Crystal & Space group & Case & Functional & Largest moment of an atom by r2SCAN+U+V [μB] \\
\hline
MnF₃ & C2/c & element: Mn & r2SCAN+U+V (U and V by linear response) & 3.30 \\